Simulation summary

With r2SCAN, we obtain for a nearest-neighbor Li(Mg)–H(i) pair in B1 MgO (charge 0, Cs symmetry, local vibrational mode: the highest of 2, mainly a stretch of O-H) (remark: rough, as the stretch pulls hard on its neighbours) a harmonic wavenumber of 3504 cm-1, a harmonic wavenumber (D in place of the defect's H) of 2553 cm-1 and a harmonic wavenumber (¹⁸O in place of ¹⁶O at an O 0.97 Å from the defect's H) of 3492 cm-1. With rev-vdW-DF2, we obtain for the reaction Rh(C2H4)2(acac)* → Rh(C2H4)2* + acac* on Rh(111) precovered with 10.2 Si per nm² (1.57 nm² cell, acac: acetylacetonate) (remark: the saddle has no imaginary mode on a rigid slab; the surface itself rearranges) a Rh-O distance in the transition state (breaking bond) of 3.10 Å, a net Bader charge on the adsorbate in the transition state of -2.37 e and a zero-point correction to the forward barrier of -0.01 eV.